Sc$_{3}$MoRu$_{4}$ (space group P4/mmm) by HSE12 → volume per atom 15.7 A^3/atom
Ga$_{2}$PAs (space group P3m1), +1% biaxial (0001) strain at constant perpendicular cell length by SevenNet-0 (machine-learned potential) → ΔE vs. the undeformed cell 2.086 meV per atom, half-trace of the in-plane stress tensor (compression negative) 1.477 GPa
Sn$_{2}$PbSi (space group C2/m) by r²SCAN → mean Pb–neighbor distance (4 nearest neighbors) 2.824 angstrom
Rh$_{2}$CuV (space group Fm$\bar{3}$m) by HSE06 → formation energy -0.41 eV atom⁻¹
Be$_{4}$HgS$_{5}$ (space group R3m) by PET-MAD-S 1.6 (machine-learned potential) → bulk modulus 83 GPa
KRbNa$_{2}$ZrS$_{3}$Se (space group Cm) by r²SCAN (remark: doubtful: the cells may differ in a second way, such as a distortion that only some of them made, so their differences needn't come from the stated change) → volume per atom 36.0 A^3/atom
Ga5N2P2As (space group R3m) by GGA-PBEsol → formation energy -0.18 eV atom⁻¹
NbPt$_{2}$Ag (space group P4/mmm) by mBEEF → formation energy -0.37 eV atom⁻¹
Ta$_{3}$Nb$_{4}$ (space group I4/mmm), (110) in-plane biaxial strain of +0.75% by r²SCAN → volume per atom 18.1 A^3/atom
TiV$_{2}$Ru (space group Immm) by AM05 → formation energy -0.35 eV atom⁻¹
Lu$_{2}$HfO$_{5}$ (space group C2/c), using the Lu$_{2}$TiO$_{5}$ cell parameters by r²SCAN+rVV10 → calculated minimum direct energy gap 5.145 eV
SrAl2Ge2O8 (space group P-3) by HSE06+BSE → lowest direct exciton binding energy 0.940 eV, energy of the first bright exciton 4.910 eV, RI at 589 nm (incl. excitons) 1.701
Fe5Li (space group P4/mmm) by PET-OMat-S (machine-learned potential) (remark: without LO-TO splitting) → maximum zone-center phonon frequency (no LO-TO splitting) 372 cm⁻¹
Ba2MgInAl6 (space group C222) by PET-OMat-S (machine-learned potential) → polycrystalline transverse sound velocity 2.843 km s⁻¹, Debye temperature from elastic constants 319.0 K
Li$_{2}$TlAlSe$_{4}$ (space group I$\bar{4}$), (001) in-plane biaxial strain of -2% by MS2 → ΔE vs. the undeformed cell 2.560 meV per atom, half-trace of the in-plane stress tensor (compression negative) -0.813 GPa
Al$_{3}$As$_{2}$Sb (space group I$\bar{4}$m2), +2.25% biaxial (110) strain at constant perpendicular cell length by r²SCAN → ΔE vs. the undeformed cell 11.59 meV per atom, half-trace of the in-plane stress tensor (compression negative) 3.161 GPa